OsOF$_3$ (Cmcm), two-dimensional crystal, 2-layer by optPBE-vdW (remark: doubtful) => density of states within about 0.2 eV of the Fermi energy 0.153 states/eV per atom
NbTlBa$_2$O$_6$ (C2/m), P atom occupying an O lattice site (4-fold site), 1/24 substitution by DFT-r2SCAN => lattice parameter along the a axis 10.43 Å, b lattice parameter 6.069 Å, lattice constant c 6.006 Å, average nearest-neighbor distance at the doped site 2.353 Å, relative change in mean atomic volume 3.881 %